Computed values

harmonic transition-state theory on optB88-vdW//rev-vdW-DF2 predicts that the reaction Rh(EtCp)(chd)* → Rh(chd)* + (EtCp)* on Rh(211) precovered with 7.9 O per nm² (1.78 nm² cell, chd: 1,3-cyclohexadiene) (remark: the same calculation in rev-vdW-DF2 missed its lab check on clean surfaces' barriers; a lower path may have been missed; may be too fast, as any rise to the separated fragments isn't counted) has a log10 of the reactive sticking probability at 300 °C, assuming no blocking by the layer of 0.0.

harmonic transition-state theory on r2SCAN+rVV10//rev-vdW-DF2 predicts that the reaction (CH3)2NNH2* → N(CH3)2* + NH2* on Mo(110) precovered with 1.7 PhEt per nm² (1.75 nm² cell, PhEt: ethylbenzene) (remark: the same calculation in rev-vdW-DF2 missed its lab check on clean surfaces' barriers; the search may have missed a lower arrangement of the layer; any barrier to entering the layer is left out; may be too fast, as any rise to the separated fragments isn't counted) has a log10 of the reactive sticking probability at 300 °C, assuming no blocking by the layer of 0.0.